## TaMn₂Al (space group #225)
LDA results
remark: doubtful: it includes the strain energy of another functional's geometry
formation energy: -0.30 eV atom⁻¹

## MgVCrO4 (space group Imma), neutral Mg vacancy, 28-atom cell, from the pure elements
optB88-vdW results
remark: doubtful: it includes the strain energy of another functional's geometry
formation enthalpy: 3.98 eV

## Cd2PI (space group P3m1), (11-20) surface, 4.3 Å film
HSE06@PBE results
calculated minimum vertical band gap: 3.349 eV

## (0001)-oriented hexagonal Gd₂O₃ surface, 17.5 Å thick
PET-OMat-S (machine-learned potential) results
surface energy per unit area: 0.70 J/m2

## (010)-oriented monoclinic KO₃Cl surface, 16.8 Å thick
GGA-PBEsol results
surface energy per unit area: 0.18 J/m2

## (110)-oriented cubic GaP surface, 15.6 Å thick
PBE+D3(BJ) results
surface energy per unit area: 1.01 J/m2
experiment: surface energy 1.5 J/m² (single crystal, (110) face, indentation bend fracture)

## W (space group Im-3m), Ti substituting for W, 1 in 32
MACE-MPA-0 (machine-learned potential) results
ΔE_sub: -0.78 eV

## ScAl₃C₃ (space group #194), neutral Sc vacancy defect, vs. pure elements, 56 atoms/cell
LDA results
remark: doubtful: it includes the strain energy of another functional's geometry
formation enthalpy: 7.02 eV

## (010)-oriented BiSc₂N₃ surface (space group #71), 4.8 Å thick
GGA-PBE results
EA: 1.87 eV

## anti-CdI2-type Ta₂C, F on the C site, substituted fraction x = 1/9
GGA-PBEsol results
D(E) averaged from about 0.4 eV below to about 0.4 eV above EF: 0.383 states/eV per atom

## InGa2AlP4 (space group Cm), (010) surface, 9.8 Å film
HSE06@PBE results
EA: 3.57 eV

## (010)-oriented ordered Si₀.₅Ge₀.₅ surface (space group #44), slab thickness 7.9 Å, H-passivated
GGA-PBEsol results
calculated minimum vertical band gap: 1.038 eV